DFT results

Q: What does PBE+D3 give for tetragonal ZnNd$_{2}$BaO$_{5}$ (space group I4/mcm, no. 140)?
A: The electronic dielectric constant is 4.81.

Task: estimate the LDA result for cubic SrN$_{2}$O$_{6}$ (space group Pa$\bar{3}$, no. 205).
Answer: electronic dielectric constant 2.74
When it is measured, the electronic permittivity is 2.46.

Task: estimate the r²SCAN+U with independent particles and G0W0's gap result for Ba3Cr2O8 (space group R-3m) (on the r2SCAN+U structure).
Answer: electronic dielectric constant 4.29

Task: estimate the PBEsol result for rock-salt MgS (space group Fm$\bar{3}$m, no. 225) (structure from r2SCAN relaxation) (remark: on the structure from r²SCAN).
Answer: electronic dielectric constant 5.53
Measurements on MgS (Fm-3m) find an electronic permittivity of 5.11 (rock-salt).